- CN (Pnnm), Co atom occupying a C lattice site, 1 in 16: r²SCAN+rVV10 total spin magnetic moment of the cell 1 μ_B, highest spin magnetic moment among all atomic sites 0.590 μ_B